Calculated properties

When a 2D sheet of 1T-PtSe₂ in P3̄m1 (layer count 2) is calculated with PBE+D3(BJ), the average nearest-neighbor distance ⟨dNN⟩ is 2.518 Å, the thickness between the outermost atoms is 7.606 Å and the average spacing between neighboring layers is 4.983 Å.
We ran DFT-LDA on the (11-20) surface of Sr2CaF6 in P-3m1 (7.9 Å film) and found that its average nearest-neighbor distance ⟨dNN⟩ is 2.318 Å, its separation of the film's two opposite outermost atomic planes is 6.011 Å and its smallest interatomic separation is 2.213 Å.
We ran DFT (PBEsol) on the (010) face of WMoGeSi₃ in Amm2 (6.8 Å thick) and found that its average nearest-neighbor distance ⟨dNN⟩ is 2.544 Å, its separation of the film's two opposite outermost atomic planes is 4.956 Å and its smallest interatomic separation is 2.474 Å.
We ran DFT (PBE) on the (0001) face of ilmenite NiTiO₃ (9.2 Å thick) and found that its average nearest-neighbor distance ⟨dNN⟩ is 1.873 Å, its separation of the film's two opposite outermost atomic planes is 7.832 Å and its smallest interatomic separation is 1.835 Å.
We ran DFT-LDA on the (010) face of ordered PbS₀.₅Se₀.₅ in C2/m (6.3 Å thick) and found that its average nearest-neighbor distance ⟨dNN⟩ is 2.848 Å, its separation of the film's two opposite outermost atomic planes is 4.154 Å and its smallest interatomic separation is 2.759 Å.
When the (112̄0) face of InAl₂N₃ in P3m1 (4.9 Å thick) is calculated with DFT (PBE), the average nearest-neighbor distance ⟨dNN⟩ is 1.882 Å, the separation of the film's two opposite outermost atomic planes is 3.723 Å and the smallest interatomic separation is 1.797 Å.
When a slab cut parallel to the (110) plane of MgSiN₂ (~10 Å thick, indexed on the ordered crystal's axes, outermost Mg replaced by Hg) is calculated with DFT (PBEsol), the average nearest-neighbor distance ⟨dNN⟩ is 1.789 Å, the thickness between the outermost atoms is 8.989 Å and the minimum distance d_min from a substitution site to any atom in the rest of the slab is 2.032 Å.
We ran DFT (PBE) on a slab cut parallel to the (110) plane of KCl (approx. thickness 11 Å, Na instead of the outermost K) and found that its average nearest-neighbor distance ⟨dNN⟩ is 2.953 Å, its thickness between the outermost atoms is 8.654 Å and its minimum distance d_min from a substitution site to any atom in the rest of the slab is 2.786 Å.
When the (112̄0) face of GaAlO₃ in R3c (7.3 Å thick) is calculated with DFT (PBEsol), the average nearest-neighbor distance ⟨dNN⟩ is 1.846 Å, the separation of the film's two opposite outermost atomic planes is 6.850 Å and the smallest interatomic separation is 1.759 Å.
We ran DFT (PBE) on the (010) surface of HfTiSi4 in Amm2 (5.4 Å film) and found that its average nearest-neighbor distance ⟨dNN⟩ is 2.518 Å, its separation of the film's two opposite outermost atomic planes is 3.882 Å and its smallest interatomic separation is 2.368 Å.
When the (100) face of WTiO₄ in Pmma (3.9 Å thick) is calculated with DFT (PBEsol), the average nearest-neighbor distance ⟨dNN⟩ is 1.848 Å, the separation of the film's two opposite outermost atomic planes is 2.664 Å and the smallest interatomic separation is 1.752 Å.
When a sheet of Sb2Se2S is calculated with DFT (PBEsol), the average nearest-neighbor distance ⟨dNN⟩ is 2.580 Å, the thickness between the outermost atoms is 6.870 Å, the length of lattice vector a is 3.889 Å, the b-axis lattice constant is 14.10 Å, the mean S NN distance is 2.506 Å and the mean Se NN distance is 2.637 Å.
We ran DFT (PBE) on the (001) face of TaMoO₄ in P2₁/c (5.0 Å thick) and found that its average nearest-neighbor distance ⟨dNN⟩ is 1.923 Å, its separation of the film's two opposite outermost atomic planes is 4.423 Å and its smallest interatomic separation is 1.866 Å.
When the (100) face of anti-Ruddlesden-Popper Sr₄Sb₂O (9.9 Å thick) is calculated with DFT (PBEsol), the average nearest-neighbor distance ⟨dNN⟩ is 2.814 Å, the separation of the film's two opposite outermost atomic planes is 7.828 Å and the smallest interatomic separation is 2.454 Å.
When the (112̄0) face of AgAl in R3̄m (10.4 Å thick) is calculated with DFT (PBE), the average nearest-neighbor distance ⟨dNN⟩ is 2.759 Å, the separation of the film's two opposite outermost atomic planes is 8.833 Å and the smallest interatomic separation is 2.698 Å.
When the (110) surface of Heusler MnCo2Si in Fm-3m (7.9 Å film) is calculated with DFT (PBEsol), the average nearest-neighbor distance ⟨dNN⟩ is 2.349 Å, the separation of the film's two opposite outermost atomic planes is 6.114 Å and the smallest interatomic separation is 2.287 Å.
When a slab cut parallel to the (111) plane of Ni₃Fe (approx. thickness 8 Å, Co instead of the outermost Ni) is calculated with DFT (PBEsol), the average nearest-neighbor distance ⟨dNN⟩ is 2.425 Å, the thickness between the outermost atoms is 5.990 Å and the minimum distance d_min from a substitution site to any atom in the rest of the slab is 2.413 Å.
We ran DFT (PBEsol) on the (111) face of Cu3Au-type TiPt₃ (6.8 Å thick) and found that its average nearest-neighbor distance ⟨dNN⟩ is 2.692 Å, its separation of the film's two opposite outermost atomic planes is 4.442 Å and its smallest interatomic separation is 2.683 Å.
When the (0001) face of D019 WIr₃ (6.6 Å thick) is calculated with r2SCAN meta-GGA, the average nearest-neighbor distance ⟨dNN⟩ is 2.649 Å, the separation of the film's two opposite outermost atomic planes is 4.314 Å and the smallest interatomic separation is 2.647 Å.
We ran r2SCAN+D3(BJ) on a sheet of AgBiPCl in R3m (1 layer) and found that its average nearest-neighbor distance ⟨dNN⟩ is 2.623 Å, its thickness between the outermost atoms is 4.499 Å and its length of lattice vector a is 3.844 Å.
We ran DFT (PBE) on the (001) surface of Sc5N4P in I4/m (7.1 Å film) and found that its average nearest-neighbor distance ⟨dNN⟩ is 2.213 Å, its separation of the film's two opposite outermost atomic planes is 5.718 Å and its smallest interatomic separation is 2.145 Å.
We ran DFT (PBE) on the (100) face of Na₂La₂Sb₂O in Imm2 (4.7 Å thick) and found that its average nearest-neighbor distance ⟨dNN⟩ is 2.663 Å, its separation of the film's two opposite outermost atomic planes is 4.445 Å and its smallest interatomic separation is 2.226 Å.
When the (001) face of MnP-type NiGe (8.8 Å thick) is calculated with DFT (PBE), the average nearest-neighbor distance ⟨dNN⟩ is 2.367 Å, the separation of the film's two opposite outermost atomic planes is 7.649 Å and the smallest interatomic separation is 2.354 Å.
We ran DFT (PBE) on the (100) face of LaIr₂As₂ in P4/nmm (8.7 Å thick) and found that its average nearest-neighbor distance ⟨dNN⟩ is 2.592 Å, its separation of the film's two opposite outermost atomic planes is 7.045 Å and its smallest interatomic separation is 2.434 Å.